{"formula": "Ag2ZnSiTe4", "sg": "No. 82", "xc": "Boltzmann equation in r²SCAN", "relative coherence contribution to the lattice thermal conductivity at 300 K (BTE, r2SCAN) [%]": 6.86, "ratio of largest to smallest principal lattice thermal conductivity at 300 K from the phonon Boltzmann equation at the r²SCAN level": 1.06, "lowest directional κ_L at 300 K (r2SCAN, phonon BTE) [W/(m·K)]": 1.21, "mean relative phonon linewidth at 300 K (BTE, r2SCAN) [%]": 3.76, "Tr(κ_L)/3 at 300 K from DFT (r2SCAN) and the Boltzmann transport equation [W/(m·K)]": 1.26}
{"formula": "Cu3Se2S", "sg": "No. 63", "xc": "Boltzmann equation in r²SCAN", "relative coherence contribution to the lattice thermal conductivity at 300 K (BTE, r2SCAN) [%]": 6.16, "mean relative phonon linewidth at 300 K (BTE, r2SCAN) [%]": 3.75}
{"formula": "monoclinic SrNb2O6", "xc": "Boltzmann equation in r²SCAN", "relative coherence contribution to the lattice thermal conductivity at 300 K (BTE, r2SCAN) [%]": 14.49, "ratio of largest to smallest principal lattice thermal conductivity at 300 K from the phonon Boltzmann equation at the r²SCAN level": 1.43, "lattice thermal conductivity along the least conductive direction at 300 K (r2SCAN) [W/(m·K)]": 3.56, "mean relative phonon linewidth at 300 K (BTE, r2SCAN) [%]": 2.22, "Tr(κ_L)/3 at 300 K from DFT (r2SCAN) and the Boltzmann transport equation [W/(m·K)]": 4.08}
{"formula": "Dy2ZrS5", "sg": "No. 62", "xc": "Boltzmann equation in r²SCAN+rVV10", "relative coherence contribution to the lattice thermal conductivity at 300 K (BTE, r2SCAN) [%]": 8.20, "ratio of largest to smallest principal lattice thermal conductivity at 300 K from the phonon Boltzmann equation at the r²SCAN level": 1.43, "lowest directional κ_L at 300 K (r2SCAN, phonon BTE) [W/(m·K)]": 2.46, "mean relative phonon linewidth at 300 K (BTE, r2SCAN) [%]": 1.77, "average lattice thermal conductivity at 300 K (r2SCAN+rVV10) [W/(m·K)]": 3.07}